Relaxed structures from a DFT study of S on Sb's site at the Ga core of the 30° Shockley partial in GaSb (F-43m)

They can include metastable forms and reference structures, such as a clean host or a free molecule. Learned potentials proposed many of the starting structures, and made any amorphous part.

The defect in the dipole's cell (Ga288SSb287, net moment 0.2 μB), relaxed in r2SCAN:
576
Lattice="23.1983 -21.2788 1.0439 21.9976 21.2788 -0.9209 0 0 17.3492" pbc="T T T"
Sb 13.518 10.181 -0.387
Ga 31.073 11.067 -0.312
Sb 18.606 6.638 -0.192
Sb 26.128 6.624 -0.164
Ga 21.115 7.513 -0.159
Ga 28.618 7.51 -0.224
Sb 21.086 10.168 -0.173
Sb 28.591 10.159 -0.227
Ga 23.591 11.048 -0.169
Ga 16.041 11.059 -0.248
Sb 16.068 13.727 -0.222
Ga 26.092 14.589 -0.163
Sb 23.714 3.083 -0.074
Ga 18.676 3.984 -0.117
Ga 26.204 3.973 -0.105
Sb 23.593 13.703 -0.131
Ga 18.593 14.596 -0.142
Sb 26.119 17.243 -0.082
Sb 18.656 17.254 -0.053
Ga 21.177 18.154 -0.025
Ga 23.831 0.431 0.055
Ga 16.464 0.45 0.067
Sb 14.021 -0.483 0.163
Ga 14.04 -3.143 0.312
Ga 29.07 -3.1 0.263
Sb 31.695 -7.501 0.431
Sb 34.237 -3.875 0.437
Ga 11.611 -6.823 0.503
Ga 34.212 -6.564 0.536
Sb 11.629 -4.211 0.513
Sb 9.081 -7.582 0.641
Ga 6.608 -3.134 0.774
Ga 36.78 -3.053 0.943
Sb 6.646 -0.457 0.935
Ga 4.209 0.477 1.045
Sb 44.589 -0.458 1.179
Ga 42.114 0.445 1.246
Sb 4.556 3.118 1.293
Sb 36.944 -0.41 1.424
Ga 7.113 3.985 1.363
Sb 7.177 6.646 1.472
Ga 37.319 4.064 1.623
Sb 37.355 6.699 1.654
Ga 9.715 7.499 1.689
Sb 12.363 3.042 1.838
Sb 34.85 3.189 1.768
Ga 32.363 7.539 1.788
Sb 32.351 10.185 1.812
Ga 12.255 11.097 1.754
Sb 14.811 6.634 1.867
Sb 29.886 6.637 1.929
Sb 17.31 10.18 1.936
Sb 10.366 -0.672 2.011
Ga 14.868 3.974 1.963
Ga 29.973 3.988 1.99
Sb 22.375 6.625 2.019
Ga 17.328 7.519 1.961
Ga 24.874 7.506 2.007
Sb 24.842 10.159 1.996
Ga 27.338 11.039 1.952
Ga 19.826 11.054 1.994
Sb 19.84 13.712 2.031
Sb 27.332 13.689 1.985
Ga 22.35 14.596 2.05
Sb 32.519 -0.444 2.133
Sb 19.949 3.092 2.075
Sb 27.485 3.087 2.053
Ga 22.449 3.972 2.084
Sb 22.399 17.253 2.138
Ga 24.906 18.151 2.115
Sb 25.134 -0.455 2.213
Ga 20.102 0.443 2.249
Ga 27.624 0.434 2.172
Ga 22.731 -17.268 2.327
Sb 17.615 -0.449 2.296
Ga 12.737 0.438 2.277
Sb 20.215 -18.166 2.352
Sb 22.824 -14.614 2.42
Ga 25.339 -13.729 2.433
Ga 22.835 -6.641 2.438
Sb 22.775 -3.987 2.37
Ga 17.757 -3.102 2.399
Ga 25.278 -3.108 2.374
Ga 17.85 -13.703 2.492
Sb 17.855 -11.056 2.518
Sb 25.366 -11.071 2.465
Ga 20.355 -10.175 2.469
Ga 27.883 -10.192 2.514
Sb 20.333 -7.523 2.455
Sb 27.877 -7.532 2.49
Ga 15.318 -6.662 2.538
Sb 15.276 -4.009 2.488
Sb 30.353 -3.984 2.476
Ga 32.862 -3.063 2.532
Ga 30.393 -6.644 2.573
Ga 10.338 -3.26 2.62
Sb 32.941 -11.099 2.68
Ga 12.851 -10.218 2.659
Sb 12.836 -7.577 2.693
Sb 35.479 -7.501 2.74
Ga 34.815 0.687 2.653
Ga 7.826 -6.714 2.827
Sb 7.843 -4.073 2.889
Ga 38.011 -6.659 2.987
Ga 8.103 0.451 2.995
Sb 38.071 -3.999 3.082
Ga 40.616 -3.13 3.174
Sb 3.043 -0.46 3.219
Ga 0.569 0.454 3.284
Sb 40.892 -0.475 3.403
Ga 38.428 0.388 3.514
Sb 8.422 3.068 3.518
Sb 38.535 3.082 3.727
Ga 36.114 7.568 3.842
Ga 10.993 3.881 3.931
Ga 33.615 4.162 3.944
Sb 10.992 6.572 3.89
Sb 33.598 6.769 3.967
Ga 13.512 7.5 4.01
Sb 13.517 10.18 3.951
Ga 31.098 11.044 4.011
Sb 31.209 3.084 4.147
Sb 18.6 6.632 4.148
Ga 28.634 7.519 4.11
Sb 28.601 10.167 4.106
Ga 16.039 11.06 4.096
Sb 16.061 13.727 4.129
Sb 16.158 3.091 4.175
Ga 18.673 3.975 4.227
Ga 26.221 3.97 4.223
Sb 26.144 6.624 4.169
Ga 21.111 7.509 4.181
Sb 21.088 10.166 4.164
Ga 23.594 11.049 4.17
Sb 23.604 13.707 4.205
Ga 18.584 14.596 4.205
Ga 26.108 14.594 4.174
Ga 31.275 0.402 4.311
Sb 23.729 3.087 4.257
Sb 18.64 17.254 4.303
Sb 26.156 17.252 4.251
Ga 21.158 18.15 4.323
Sb 28.807 -0.46 4.392
Sb 21.401 -0.45 4.402
Ga 16.298 0.446 4.436
Ga 23.887 0.436 4.379
Sb 23.972 -18.162 4.491
Ga 26.501 -17.266 4.51
Ga 21.515 -3.102 4.531
Ga 19.015 -17.27 4.562
Sb 19.082 -14.614 4.639
Sb 26.588 -14.609 4.605
Ga 21.582 -13.723 4.6
Sb 21.6 -11.067 4.634
Ga 24.107 -10.185 4.632
Sb 24.09 -7.529 4.616
Ga 26.601 -6.654 4.644
Ga 19.081 -6.642 4.626
Sb 19.024 -3.99 4.564
Sb 26.545 -3.999 4.566
Ga 29.05 -3.106 4.608
Sb 13.798 -0.479 4.555
Ga 29.115 -13.73 4.674
Sb 29.154 -11.065 4.696
Ga 16.609 -10.177 4.699
Sb 16.587 -7.53 4.692
Ga 14.014 -3.125 4.653
Sb 14.123 -11.081 4.792
Ga 31.681 -10.183 4.822
Sb 31.698 -7.505 4.766
Ga 11.549 -6.65 4.848
Sb 34.248 -3.884 4.767
Ga 34.218 -6.57 4.87
Sb 11.526 -3.981 4.865
Sb 9.078 -7.585 4.973
Ga 6.668 -3.148 5.107
Sb 6.911 -0.482 5.213
Ga 34.902 0.7 5.169
Ga 36.814 -3.085 5.251
Ga 4.411 0.45 5.336
Sb 44.506 -0.46 5.555
Ga 42.029 0.447 5.637
Sb 4.575 3.108 5.619
Sb 37.18 -0.465 5.695
Ga 7.121 3.977 5.682
Sb 7.186 6.641 5.797
Ga 37.341 4.07 5.904
Sb 34.874 3.205 6.049
Sb 37.368 6.704 5.984
Ga 9.72 7.497 6.02
Ga 12.254 11.097 6.092
Sb 12.324 3.024 6.191
Sb 14.799 6.62 6.21
Ga 32.351 7.577 6.168
Sb 32.345 10.21 6.179
Ga 14.847 3.952 6.308
Ga 29.94 3.988 6.297
Sb 29.883 6.639 6.271
Ga 17.319 7.509 6.301
Ga 24.882 7.501 6.34
Sb 17.308 10.171 6.274
Sb 24.845 10.154 6.332
Ga 19.825 11.047 6.331
Ga 27.343 11.03 6.291
Sb 27.329 13.679 6.329
Sb 32.752 -0.38 6.407
Sb 19.965 3.093 6.411
Sb 27.464 3.086 6.405
Ga 22.468 3.972 6.422
Sb 22.382 6.624 6.354
Sb 19.845 13.705 6.365
Ga 22.355 14.595 6.382
Ga 24.917 18.157 6.439
Ga 20.131 0.444 6.545
Sb 22.41 17.252 6.466
Sb 17.65 -0.453 6.566
Sb 25.106 -0.458 6.583
Ga 27.584 0.433 6.555
Sb 20.24 -18.166 6.716
Ga 22.748 -17.265 6.681
Sb 22.771 -3.989 6.714
Ga 17.762 -3.105 6.723
Ga 25.272 -3.11 6.716
Sb 22.824 -14.61 6.762
Ga 17.859 -13.698 6.821
Ga 25.336 -13.719 6.774
Sb 25.37 -11.062 6.804
Ga 20.357 -10.172 6.809
Sb 20.331 -7.52 6.799
Sb 27.889 -7.52 6.826
Ga 22.832 -6.642 6.781
Sb 15.281 -4.011 6.808
Sb 30.378 -3.96 6.805
Ga 32.89 -3.018 6.849
Ga 12.573 0.424 6.776
Sb 17.859 -11.052 6.857
Ga 27.888 -10.182 6.854
Ga 15.325 -6.662 6.863
Ga 30.408 -6.626 6.905
Sb 32.942 -11.101 7.017
Ga 12.852 -10.218 6.959
Sb 12.842 -7.58 6.958
Sb 35.472 -7.501 7.083
Ga 10.307 -3.257 7.143
Ga 7.826 -6.739 7.173
Ga 38 -6.649 7.338
Sb 7.822 -4.097 7.261
Sb 38.042 -3.983 7.446
Ga 40.585 -3.117 7.524
Sb 3.1 -0.453 7.48
Ga 7.933 0.477 7.5
Ga 0.624 0.456 7.564
Sb 10.29 -0.667 7.758
Sb 40.759 -0.453 7.799
Ga 38.274 0.485 7.948
Sb 8.385 3.089 7.872
Sb 38.509 3.144 8.066
Sb 10.983 6.579 8.232
Ga 36.115 7.578 8.17
Ga 10.972 3.892 8.279
Ga 33.63 4.037 8.272
Sb 33.63 6.682 8.292
Ga 13.506 7.503 8.348
Sb 13.517 10.182 8.288
Ga 31.085 11.045 8.369
Ga 16.04 11.059 8.432
Sb 16.176 3.087 8.507
Sb 31.183 3.12 8.476
Sb 18.608 6.637 8.482
Sb 26.137 6.621 8.514
Ga 21.117 7.512 8.516
Ga 28.629 7.502 8.452
Sb 21.088 10.167 8.502
Sb 28.597 10.152 8.45
Ga 23.594 11.046 8.505
Sb 16.067 13.726 8.463
Sb 23.595 13.702 8.543
Ga 18.592 14.597 8.535
Ga 26.094 14.587 8.511
Ga 31.422 0.478 8.559
Sb 23.732 3.085 8.608
Ga 18.679 3.983 8.556
Ga 26.229 3.971 8.582
Sb 26.121 17.242 8.591
Sb 18.656 17.255 8.625
Sb 28.929 -0.448 8.693
Ga 16.464 0.45 8.741
Ga 23.839 0.432 8.732
Ga 21.177 18.155 8.652
Sb 23.99 -18.162 8.836
Ga 26.516 -17.267 8.845
Sb 14.021 -0.484 8.837
Sb 21.349 -0.449 8.753
Ga 19.015 -17.263 8.906
Sb 26.595 -14.61 8.935
Ga 21.582 -13.72 8.94
Sb 19.009 -3.985 8.905
Sb 26.559 -3.986 8.901
Ga 21.503 -3.1 8.87
Ga 29.069 -3.099 8.937
Sb 19.079 -14.607 8.977
Ga 29.123 -13.739 9.006
Sb 21.605 -11.064 8.971
Sb 29.156 -11.071 9.032
Ga 16.599 -10.178 9.035
Ga 24.112 -10.18 8.971
Sb 16.572 -7.529 9.032
Sb 24.1 -7.524 8.953
Ga 19.067 -6.638 8.966
Ga 26.611 -6.644 8.979
Ga 14.041 -3.144 8.987
Sb 14.101 -11.056 9.128
Sb 31.692 -7.504 9.105
Sb 34.224 -3.879 9.105
Ga 31.68 -10.183 9.159
Ga 11.612 -6.825 9.176
Ga 34.209 -6.566 9.211
Sb 11.629 -4.213 9.187
Sb 9.086 -7.598 9.319
Ga 6.61 -3.136 9.447
Ga 36.762 -3.04 9.611
Sb 6.647 -0.459 9.609
Ga 4.211 0.477 9.72
Sb 44.587 -0.457 9.856
Ga 42.111 0.447 9.921
Sb 4.557 3.118 9.969
Ga 7.115 3.985 10.038
Sb 36.932 -0.388 10.097
Sb 7.178 6.647 10.147
Ga 37.334 4.076 10.268
Sb 37.36 6.709 10.321
Ga 9.716 7.501 10.364
Ga 12.256 11.1 10.43
Sb 12.363 3.042 10.51
Sb 34.846 3.265 10.489
Sb 14.811 6.634 10.541
Ga 32.374 7.528 10.486
Sb 32.355 10.176 10.513
Ga 14.868 3.974 10.635
Sb 29.893 6.634 10.615
Ga 17.328 7.518 10.635
Sb 17.312 10.178 10.612
Ga 27.34 11.038 10.625
Sb 10.366 -0.673 10.685
Sb 19.95 3.091 10.749
Ga 29.999 3.984 10.694
Sb 22.377 6.625 10.693
Ga 24.876 7.506 10.681
Sb 24.843 10.158 10.67
Ga 19.827 11.054 10.668
Sb 19.841 13.712 10.705
Sb 27.334 13.688 10.659
Ga 22.351 14.596 10.723
Sb 32.533 -0.431 10.824
Ga 27.638 0.434 10.845
Sb 27.506 3.088 10.756
Ga 22.451 3.971 10.757
Sb 22.401 17.253 10.812
Ga 24.907 18.151 10.788
Sb 25.144 -0.453 10.89
Ga 20.102 0.443 10.922
Ga 22.741 -17.267 11.023
Sb 22.777 -3.985 11.046
Sb 17.615 -0.449 10.97
Ga 12.737 0.438 10.951
Sb 20.228 -18.167 11.062
Sb 22.826 -14.612 11.098
Ga 25.341 -13.727 11.11
Sb 25.368 -11.069 11.142
Ga 20.357 -10.172 11.143
Sb 20.334 -7.52 11.13
Ga 22.837 -6.639 11.113
Ga 17.758 -3.102 11.074
Ga 25.28 -3.105 11.05
Ga 17.855 -13.697 11.16
Sb 17.858 -11.051 11.191
Ga 27.885 -10.188 11.19
Sb 27.88 -7.528 11.165
Ga 15.318 -6.661 11.214
Ga 30.396 -6.638 11.247
Sb 15.277 -4.009 11.164
Sb 30.356 -3.976 11.15
Ga 32.867 -3.056 11.206
Ga 12.851 -10.216 11.33
Ga 10.338 -3.261 11.293
Ga 34.807 0.768 11.294
Sb 32.942 -11.097 11.356
Sb 12.836 -7.576 11.368
Sb 35.478 -7.496 11.416
Ga 7.828 -6.717 11.499
Sb 7.844 -4.075 11.562
Ga 38.006 -6.64 11.665
Ga 8.105 0.452 11.668
Sb 38.056 -3.972 11.76
Ga 40.609 -3.127 11.847
Sb 3.045 -0.461 11.893
Ga 0.571 0.454 11.959
Sb 40.885 -0.472 12.079
Ga 38.419 0.385 12.19
Sb 8.426 3.068 12.192
Sb 38.48 3.075 12.404
Ga 36.12 7.582 12.506
Ga 10.996 3.881 12.604
Sb 10.993 6.573 12.564
Sb 13.518 10.181 12.626
Ga 33.684 4.134 12.721
Sb 33.619 6.755 12.688
Ga 13.513 7.5 12.683
Ga 31.093 11.056 12.69
Sb 16.155 3.09 12.847
Sb 18.599 6.631 12.821
Sb 26.141 6.625 12.846
Ga 28.63 7.523 12.783
Sb 21.087 10.166 12.837
Sb 28.599 10.171 12.783
Ga 16.038 11.063 12.768
Ga 23.593 11.05 12.842
Sb 16.06 13.732 12.799
Ga 26.108 14.595 12.846
Sb 23.722 3.086 12.933
Sb 31.255 3.075 12.871
Ga 18.67 3.974 12.898
Ga 26.211 3.972 12.901
Ga 21.11 7.51 12.853
Sb 23.604 13.708 12.878
Ga 18.584 14.598 12.878
Sb 26.157 17.253 12.925
Ga 23.884 0.436 13.049
Ga 31.286 0.395 13.007
Sb 18.639 17.256 12.975
Ga 21.158 18.151 12.996
Sb 21.399 -0.451 13.075
Sb 28.814 -0.458 13.072
Ga 16.296 0.446 13.11
Sb 23.985 -18.163 13.177
Ga 26.511 -17.264 13.19
Sb 19.023 -3.992 13.239
Sb 26.549 -3.996 13.242
Ga 21.514 -3.103 13.206
Sb 13.797 -0.478 13.23
Ga 18.983 -17.269 13.259
Sb 19.075 -14.615 13.311
Sb 26.592 -14.607 13.281
Ga 21.58 -13.725 13.277
Ga 29.118 -13.727 13.35
Sb 21.597 -11.069 13.309
Ga 24.106 -10.185 13.308
Sb 24.091 -7.529 13.292
Ga 26.603 -6.651 13.32
Ga 19.081 -6.643 13.301
Ga 14.014 -3.125 13.328
Ga 29.056 -3.103 13.286
Sb 29.157 -11.062 13.372
Ga 16.612 -10.178 13.372
Sb 16.587 -7.531 13.367
Sb 31.699 -7.499 13.441
Sb 34.243 -3.879 13.441
Sb 14.122 -11.071 13.466
Ga 31.682 -10.179 13.499
Ga 11.548 -6.648 13.523
Ga 34.219 -6.568 13.549
Sb 11.525 -3.98 13.54
Sb 9.075 -7.577 13.651
Ga 6.669 -3.146 13.778
Ga 34.893 0.852 13.824
Ga 36.788 -3.044 13.928
Sb 6.913 -0.48 13.885
Ga 4.413 0.451 14.01
Sb 44.505 -0.459 14.228
Ga 42.028 0.448 14.309
Sb 4.584 3.108 14.295
Sb 37.148 -0.403 14.384
Ga 7.129 3.977 14.357
Sb 7.189 6.642 14.472
Ga 37.202 4.018 14.571
S 34.878 3.258 14.67
Sb 37.317 6.668 14.656
Ga 9.723 7.499 14.695
Ga 32.34 7.593 14.847
Ga 12.256 11.098 14.767
Sb 12.324 3.025 14.867
Sb 14.799 6.619 14.884
Sb 29.876 6.645 14.947
Sb 17.309 10.171 14.945
Sb 32.34 10.222 14.857
Ga 14.847 3.952 14.981
Ga 29.928 3.994 14.974
Sb 22.377 6.625 15.027
Ga 17.319 7.508 14.973
Ga 24.876 7.505 15.013
Sb 24.841 10.157 15.006
Ga 19.825 11.047 15.004
Ga 27.337 11.035 14.964
Sb 19.846 13.706 15.038
Sb 27.326 13.683 15.004
Sb 32.782 -0.309 15.109
Sb 19.955 3.092 15.083
Sb 27.455 3.085 15.079
Ga 22.454 3.972 15.092
Ga 22.355 14.595 15.055
Sb 22.411 17.253 15.138
Ga 24.917 18.156 15.112
Sb 17.648 -0.454 15.24
Ga 20.128 0.443 15.218
Ga 27.572 0.431 15.226
Sb 25.096 -0.462 15.254
Sb 20.231 -18.167 15.393
Ga 22.744 -17.262 15.357
Sb 22.825 -14.607 15.437
Ga 25.339 -13.715 15.448
Sb 22.767 -3.995 15.389
Ga 17.761 -3.106 15.398
Ga 25.268 -3.114 15.391
Ga 17.834 -13.74 15.496
Sb 17.838 -11.082 15.532
Sb 25.373 -11.057 15.478
Ga 20.34 -10.192 15.484
Ga 27.893 -10.172 15.529
Sb 20.322 -7.535 15.473
Sb 27.899 -7.507 15.501
Ga 15.325 -6.662 15.539
Ga 22.825 -6.651 15.455
Sb 15.28 -4.011 15.483
Sb 30.403 -3.929 15.482
Ga 32.927 -2.975 15.532
Ga 12.574 0.425 15.451
Ga 12.851 -10.215 15.635
Sb 12.841 -7.578 15.634
Ga 30.422 -6.604 15.582
Sb 32.944 -11.099 15.692
Sb 35.474 -7.5 15.757
Ga 7.82 -6.727 15.845
Ga 10.307 -3.256 15.819
Sb 7.819 -4.088 15.936
Ga 38 -6.638 16.003
Sb 38.038 -3.967 16.108
Ga 40.585 -3.116 16.196
Sb 3.101 -0.453 16.153
Ga 0.625 0.455 16.236
Ga 7.933 0.477 16.174
Sb 10.29 -0.665 16.433
Sb 40.762 -0.452 16.471
Sb 8.387 3.089 16.548
Ga 38.277 0.472 16.64
Sb 38.428 3.131 16.732
Ga 33.669 4.016 16.909
Sb 10.984 6.579 16.907
Sb 33.646 6.669 16.937
Ga 36.122 7.582 16.854
Ga 10.974 3.892 16.955
Ga 13.507 7.502 17.022
Sb 31.2 3.112 17.118
Ga 31.392 0.471 17.245
Sb 16.174 3.087 17.183
Sb 21.343 -0.452 17.426
Sb 28.905 -0.45 17.365
Sb 23.995 -18.162 17.503
Ga 26.52 -17.266 17.515
Ga 21.5 -3.103 17.544
Ga 18.959 -17.265 17.553
Sb 26.597 -14.609 17.608
Ga 21.576 -13.725 17.613
Sb 21.599 -11.069 17.646
Ga 24.108 -10.183 17.644
Sb 24.098 -7.527 17.627
Ga 19.065 -6.642 17.64
Sb 19.007 -3.989 17.578
Sb 26.559 -3.988 17.575
Sb 19.068 -14.613 17.654
Ga 29.125 -13.738 17.679
Sb 29.158 -11.07 17.706
Ga 16.599 -10.183 17.71
Sb 16.571 -7.533 17.706
Ga 26.61 -6.645 17.653
Sb 14.099 -11.055 17.804
Ga 31.681 -10.181 17.833
